[GGA-PBEsol] HfCoSi (F-43m), -2.25% biaxial strain in the (110) plane: net magnetic moment μ = 0.19 μB/atom
[GGA-PBEsol] fcc nickel: net magnetic moment μ = 0.64 μB/atom; vs measured: saturation moment per atom = 0.6 μB (bulk)
[GGA-PBEsol] Sr2CoVO6 (P4/mmm, No. 123), at 8 GPa (remark: doubtful): net magnetic moment μ = 0.18 μB/atom
[GGA-PBE] manganese mononitride (Fm-3m, No. 225): net magnetic moment μ = 1.33 μB/atom
[LDA] cobalt monoantimonide (P63/mmc, No. 194), on the lattice of CoAs: net magnetic moment μ = 0.00 μB/atom
[rSCAN] MnFeCo2Ni4 (Pmm2, No. 25), +1% biaxial strain in the (010) plane: net magnetic moment μ = 1.59 μB/atom
[GGA-PBE] Co2PtPd (I4/mmm, No. 139): net magnetic moment μ = 1.13 μB/atom
[RPBE] NiVBiO6 (Cc): net magnetic moment μ = 0.22 μB/atom
[GGA-PBE] Co3NiIn2 (Amm2, No. 38): net magnetic moment μ = 0.67 μB/atom
[vdW-DF] BiFe2SbO6 (Cm, No. 8): net magnetic moment μ = 0.99 μB/atom
[revPBE] VFe2Sn (Fm-3m) (remark: not the ground state): net magnetic moment μ = 0.24 μB/atom
[PBE+U] Gd2NiIn8 (P4/mmm, No. 123): net magnetic moment μ = 1.31 μB/atom